Within transition-state theory on r2SCAN+rVV10, the reaction Si-C + HBr → Si-Br + H-C of one molecule with one Si-C bond in amorphous organosilicate dielectric (SiCOH) with a CH₂ bridge fraction of 0.25 (model composition Si₃₂C₁₆O₄₈H₃₂) (one typical bond, r = 1.85 Å, θ(Si–C–X) = 110°/110°/111°, nearest neighbors of attacked Si: 2 O and 2 C, of leaving C: 2 H and 2 Si) (remark: not checked against measurements; the glass is a bond-switching model; no tunnelling or back reaction) is found to have a log10 of the prefactor in s⁻¹ (including the zero-point term, 25 °C) of 10.9, a log10 of the rate constant in s⁻¹ (once the molecule is beside the bond, 400 °C) of -2.9, a log10 of the rate per bond in s⁻¹ (in equilibrium with the gas at 1 bar, 400 °C) of -5.9, a log10 of the prefactor in s⁻¹ (including the zero-point term, 400 °C) of 11.4, a log10 of the rate constant in s⁻¹ (once the molecule is beside the bond, 900 °C) of 3.3 and a log10 of the rate per bond in s⁻¹ (in equilibrium with the gas at 1 bar, 900 °C) of -1.0.
the reaction CoCp2* → Co(Cp)* + (Cp)* on Co/Si-terminated CoSi(100) precovered with 10.2 H per nm² (1.56 nm² cell) was studied in r2SCAN+rVV10//rev-vdW-DF2 (remark: the same calculation in rev-vdW-DF2 missed its lab check on clean surfaces' barriers; the energy of spin polarization is rev-vdW-DF2's; includes a transfer of charge that depends on the cell, and is probably overstated; a lower path may have been missed; DFT didn't follow the whole path; the slab's lower magnetic state isn't used; may be off by tenths of an eV, from the treatment of spin), where its activation barrier from the adsorbed reactant equals 1.58 eV.
Within rev-vdW-DF2, an ordered monolayer of the phosphonic acid C8H19O3P (R-PO(OH)2 → RPO3H* + ½ H2, R = octyl) on clean Ni(111) (surface density 4.81 molecules per nm², 1 in each cell) (remark: this kind of calculation missed its lab check) is found to have a monolayer thickness (from the uncoated surface's top atom to the molecules', not counting H) of 12.7 Å.
Off-center F_Ni paired with off-center O_Ni in NiAl (nickel monoaluminide) (No. 221) (CsCl type structure, 108-site supercell, 4.52 Å apart, on lattice sites 4.96 Å apart, sharing no host neighbours, F beside 2 Al, O beside 4 Al and 1 Ni) was studied in r2SCAN meta-GGA, where its change in the relaxation volume on pairing equals 0.0 Å³, its largest displacement of a host atom equals 0.29 Å, its Bader charge of F equals -1.00 e, its shortest F-Al distance equals 1.91 Å, its displacement of F off the lattice site equals 0.75 Å and its Bader charge of O equals -1.72 e.
Within PBEsol on r2SCAN+rVV10 geometries, a shorted capacitor of tetragonal (P4mm) PbZr0.5Ti0.5O3 (001) between Co-ended CoAl(001) electrodes (16 cation planes thick, ending in (Zr,Ti)O2 below and PbO above, ordered alloy, CsCl-type CoAl strained to fit the film, abrupt single-domain model) (remark: not checked against measurements; an energy is sensitive to spin) is found to have an energy difference between the polarities (polarized up minus down) of 0.12 J/m².
Within r2SCAN+rVV10//rev-vdW-DF2, the reaction Co(CO)3(NO)* → Co(CO)3* + NO* on Al/Co-terminated CoAl(110) precovered with 3.3 C2H5 per nm² (0.91 nm² cell) (remark: the same calculation in rev-vdW-DF2 missed its lab check on clean surfaces' barriers; the energy of spin polarization is rev-vdW-DF2's; the barrier may be too high, as the path starts above the reactants' lowest state; the program warned about an electronic state; the slab's lower magnetic state isn't used) is found to have an activation barrier from the adsorbed reactant of 1.14 eV.
layered hexagonal (held flat) AlN with Ca on 16.7% of the cation sites and Zr on 16.7% of the cation sites (clamped to the wurtzite phase's (0001) plane at 0% biaxial strain, one quasi-random Al32Ca8Zr8N48 cell) was studied in HSE06 on r2SCAN+rVV10 geometries (remark: not checked against measurements), where its highest filled level relative to the wurtzite film's (aligned at the anions) equals 0.40 eV and its lowest empty level relative to the wurtzite film's (aligned at the anions) equals -0.55 eV.
Within r2SCAN with semicore states, an O atom (bonded to 2 In, 1 Ga and 1 Zn at 1.89 to 2.21 Å) in amorphous mixed oxide of indium, gallium and zinc in the atomic proportions 3:2:1 (defect-free, melt-quenched sample 7) (remark: such values missed their lab check; a learned potential made the glass) is found to have a quadrupole coupling C_Q of ¹⁷O of -1.98 MHz.
a Σ9 (221)[11̄0] symmetric tilt grain boundary in face-centred cubic Ir with Th replacing Ir at the boundary (76-site bicrystal, 5.4 Å wide at its narrowest, GBs every 13 Å, one Th atom per 0.45 nm² of GB, strained along the GB normal at 0 K with lateral lattice constants fixed, ε = 0 at the pristine bicrystal length, positive = tensile) was studied in r2SCAN meta-GGA (remark: a rearranged structure's, as it has already given way in part), where its normal stress (at 9% strain) equals 20.3 GPa, its normal stress (at 12% strain) equals 19.3 GPa, its normal stress (at 15% strain) equals 21.4 GPa, its normal stress (at 15.75% strain) equals 21.0 GPa and its normal stress (at 16.5% strain) equals 20.8 GPa.
Mo incorporated on the Al sublattice in corundum (alumina) (charge 0, spin 3/2, about C3 symmetry, nucleus: O with 3 Al at 1.84 to 2.02 Å and 1 Mo at 2.08 Å, 2.08 Å from the atom with the most spin, mean of 3 alike) was studied in r2SCAN on HSE06 geometries (remark: in a test radical the isotropic part was over 25% off the all-electron value), where its isotropic ¹⁷O hyperfine coupling a equals -3.06 MHz and its axial ¹⁷O hyperfine coupling b (A∥ = a + 2b) equals 1.42 MHz.
Within CCSD(T)//ωB97X-D3(BJ), the gas-phase dissociative electron attachment e⁻ + SiEt(NMe2)2 → SiEt(NMe2)⁻ + NMe2 (remark: not checked against measurements) is found to have a thermochemical threshold energy at 0 K of 2.34 eV.
Ga at an interstitial site in TiC (titanium carbide) (No. 225) was studied in RPBE on r2SCAN geometries (remark: not checked against measurements; it pushes an atom of C off its site), where its solution energy (against bulk Ga) equals 5.87 eV.
Within DFT-LDA, rutile-type TiO₂ with 1 C substituted for Ti per 16 formula units (stress-free, space group Cm, the ideal rutile cell's axes a ≤ b) (remark: not checked against measurements; undoped rutile TiO2 comes out much too soft; includes local shifts around the defects) is found to have a mean polar displacement of Ti along a of 0.007 Å, a mean polar displacement of Ti along b of 0.042 Å and a mean polar displacement of Ti along c of 0.000 Å.
Within r2SCAN+rVV10, initially bare W(110), after adsorbing 14.2 N per nm² (0.85 nm² cell) (remark: a rebuilt layer, which a real surface needn't reach; from a provisional projection) is found to have a mean ICOHP of the intact back bonds to W before the modification (surface W bonded to 3 N of the added atoms) of -2.60 eV and a mean ICOHP of the intact back bonds to W after the modification (surface W bonded to 3 N of the added atoms) of -1.55 eV.
Within PBEsol on HSE06 geometries, an N vacancy (charge +3; 0.9 Å into the GaN from the interface at the N face (000-1) of GaN; nearest its centre are Ga at 2.4 Å, Ga at 2.4 Å and Ga at 2.5 Å) in a stack of Al₂O₃ film on the GaN(0001) substrate (remark: atoms' shifts narrowly missed their lab check; one small model of the interface; the glass has partly ordered) is found to have an initial-state Ga 2p binding-energy shift caused by the defect (mean over 2 atoms 2.4 Å from the defect's centre) of 2.01 eV, an initial-state Ga 2p binding-energy shift caused by the defect (one atom 2.5 Å from the defect's centre) of 2.00 eV, an initial-state Al 2p binding-energy shift caused by the defect (one atom 2.5 Å from the defect's centre) of 1.03 eV, an initial-state O 1s binding-energy shift caused by the defect (one atom 2.5 Å from the defect's centre) of 1.58 eV, an initial-state O 1s binding-energy shift caused by the defect (one atom 2.6 Å from the defect's centre) of 1.16 eV and an initial-state O 1s binding-energy shift caused by the defect (one atom 2.8 Å from the defect's centre) of 1.41 eV.
Within DFT (PBEsol), La/Cl co-substituted polar orthorhombic ZrO₂, La at 6.25% of the cation sublattice and Cl at 3.12% of the anion sublattice (σ = 0, single SQS configuration, Zr₃₀La₂O₆₂Cl₂) (remark: not checked against measurements) is found to have a Hill bulk modulus of 182 GPa and a Hill shear modulus of 92 GPa.
Si–F bond cleavage in Si(OH)₃-F by H2O in aqueous solution (2 additional explicit water molecules, pure water, associative mechanism) was studied in ωB97M-V/SMD//B3LYP-D4 (remark: this method missed its lab check), where its Gibbs energy barrier at 25 °C (largest rise from the reactants or any minimum reached first) equals 78.1 kJ/mol and its log10 of the Eyring rate per bond in s⁻¹ (25 °C, in pure water) equals -0.9.
A Ga atom (bonded to 4 O; to 5 O without the defect; 2.47 Å from the defect) at an O vacancy holding one H (charge +1; as H on metal; the missing O was bonded to 1 In and 3 Ga; nearest metals Ga at 1.9 Å, Ga at 2.1 Å, Ga at 2.5 Å, In at 2.5 Å and Ga at 3.2 Å) in amorphous mixed oxide of indium, gallium and zinc in the atomic proportions 1:4:1 was studied in r2SCAN meta-GGA (remark: such values missed their lab check; a learned potential made the glass), where its quadrupole coupling C_Q of ⁷¹Ga equals 17.1 MHz and its field-gradient asymmetry η equals 0.69.
the reaction 6 AlH3(N(CH3)3)(g) + RuO4(g) → RuAl6(s) + 6 N(CH3)3(g) + 5 H2(g) + 4 H2O(g) was studied in RPBE//rev-vdW-DF2 (remark: this method missed its lab check, putting depositions too far uphill), where its electronic reaction energy equals -9.44 eV, its reaction free energy with each gas at 1 bar (200 °C) equals -13.87 eV, its reaction free energy with each gas at 1 bar (300 °C) equals -14.87 eV and its reaction free energy with each gas at 1 bar (400 °C) equals -15.87 eV.
Within HISS, an O-site vacancy in zircon (ZrSiO₄) (net magnetization 0 μB (q = 0), 1 μB (q = -1)) (remark: such values missed their lab check) is found to have a vertical photoionization energy (electron release from charge -1) of 1.82 eV, a vertical emission energy if radiative (hole capture at charge -1) of 5.60 eV and a vertical photoionization energy (hole release from charge 0) of 7.40 eV.
Within PBEsol on rescaled r2SCAN geometries, a free-standing (100) slab, 1.06 nm thick, of TiN (titanium nitride) (No. 225) (5 atomic layers thick, top surface covered by an ordered oxygen overlayer at 5.6 atoms nm⁻², T = 300 K, current ∥ [001]) (remark: not checked against measurements; partly reconstructed from the ideal cut) is found to have a ballistic conductance per width (Fermi level shifted by -0.2 eV) of 11.1 G₀/nm, a ballistic conductance per width (Fermi level shifted by -0.1 eV) of 11.3 G₀/nm, a ballistic conductance per width (Fermi level shifted by +0.1 eV) of 12.6 G₀/nm and a ballistic conductance per width (Fermi level shifted by +0.2 eV) of 13.8 G₀/nm.
The recoil ejection of Hf from the surface of initially bare amorphous HfO2, then modified (O replaced by 2 F: 0.8 per nm²) (kick along the outward normal to the Hf atom, which has 5 Hf-O and 1 Hf-F bonds to the surface and lies 1.08 Å below the highest atom, 1.19 nm² cell at 0 K) was studied in HSE06 on r2SCAN geometries (remark: not checked against measurements; a learned potential made the glass), where its frozen-atom removal energy (to take neutral Hf far away with every atom frozen) equals 24.52 eV.
Within PBEsol on HSE06 geometries, Ir at an interstitial site in beta-silicon nitride (charge 0, spin 1/2, about C1 symmetry, nucleus: N with 3 Si at 1.75 Å, 2.76 Å from the atom with the most spin) is found to have an isotropic ¹⁴N hyperfine coupling a of 6.96 MHz, an axial ¹⁴N hyperfine coupling b (A∥ = a + 2b) of 2.05 MHz, a quadrupole coupling eQVzz/h of ¹⁴N of -1.51 MHz and a net spin on the atom (in its Voronoi cell) of 0.046 electrons.
A C atom (bonded to 3 H and Al) of intact adsorbed AlMeCl2 on low-cristobalite SiO₂ (101) facet carrying trimethylsilyloxy groups at 2.4/nm² and OH at 2.4/nm² (coverage = 0.61/nm2) was studied in r2SCAN ΔSCF on r2SCAN+rVV10 geometries (remark: not checked against measurements; one of several forms of this termination), where its core-level C 1s binding-energy shift (relative to C bonded to 3 H and Al in gaseous AlMeCl2) equals -2.05 eV, its initial-state part of the C 1s shift (relative to C bonded to 3 H and Al in gaseous AlMeCl2) equals -1.19 eV and its final-state (screening) part of the C 1s shift (relative to C bonded to 3 H and Al in gaseous AlMeCl2) equals -0.86 eV.